Formula & Symmetry & Case & Functional & Remark & Result \\
\hline
the Σ25 (430)[001] symmetric tilt grain boundary in diamond-cubic C & - & - & DFT (r2SCAN) & not checked against measurements & grain boundary energy 3.778 J/m²; excess volume per area 0.06 Å \\
ordered In0.125Al0.875N & Cm & P dopant on an Al site (P(Al)), alloy with ordered site occupancy, 2a crystallographic site with 4 adjacent nitrogen atoms, 1.91 Å away on average, μ_i set to the energy per atom of each pure element & hybrid DFT (HSE06) & not checked against measurements & formation energy with Fermi level in mid gap 2.89 eV; most stable charge with Fermi level in mid gap 2 e; formation energy with Fermi level at valence band top (charge +2) -1.66 eV; formation energy with Fermi level at valence band top (charge 0) 5.43 eV \\
Si adatom on the MnP-type PdSi(011) surface with Si termination & - & without reconstruction, thermodynamically most stable termination & r2SCAN + transition-state theory with r2SCAN vibrations & this method missed its lab check on pure metals' adatoms; this ideal face wouldn't be stable in equilibrium & log10 of the defect's own diffusion coefficient in cm²/s at 300 °C (along [100]) -7.6 \\
low quartz (silica) & - & P dopant on an O site (P(O)), charge +1, spin 1, about C1 symmetry, nucleus: Si with 3 O at 1.58 to 1.60 Å and 1 P at 2.21 Å, 2.21 Å from the atom with the most spin & hybrid DFT (HSE06) & the ground state is unsure; the isotropic part lacks core polarization & isotropic ²⁹Si hyperfine coupling a -5.29 MHz; axial ²⁹Si hyperfine coupling b (A∥ = a + 2b) -1.98 MHz \\
dissociative electron attachment to gas-phase GeH(CF3) yielding Ge(CF3)⁻ + H & - & - & CCSD(T)//ωB97X-D3(BJ) & not checked against measurements & thermochemical threshold energy at 0 K 1.15 eV \\
Ga_i in amorphous AlN & - & charge state +2, E_F at midgap, averaged over the lowest-energy site of each cell & PBEsol on r2SCAN geometries & not checked against measurements; a learned potential made the glass; charge or spin leaves the guest in some cells & solution energy (against bulk Ga) 1.94 eV; solution energy (against a free Ga atom) -1.13 eV \\
Cl/Si0.5Ge0.5(100)-(2×1) at a coverage of 1 Cl per dimer atom & - & one impact of a neutral 25 eV Ar atom, incident along the normal, aimed at a point 0.1 Å from the middle of the widest gap between the top atoms, on a line that passes 1.85 Å from Ge 1.2 Å below the top and 0.23 Å from Ge 2.5 Å below the top, slab at 0 K & PBEsol on r2SCAN geometries & not checked against measurements; one trajectory, not a mean & lasting energy change (of the relaxed slab and whatever left it, at rest, over the untouched slab and the free projectile) 5.57 eV \\
O-precovered Ru(0001) (0.25 ML, hcp sites, 2×2) & - & surface O atom (bonded to H and 2 Ru; donating an H bond to O; 0.5 Å above the adsorbate-free surface's top heavy atom) beside reacted MeSO3H (split into CH3O3S (on Ru) and H (on O)), surface concentration Γ = 0.99 nm⁻² & r2SCAN+rVV10 & other products may be lower & bond length O-H 0.97 Å; shortest bond length O-Ru 2.11 Å; longest bond length O-Ru 2.14 Å; hydrogen-bond length from H to its acceptor (donated to O) 1.89 Å \\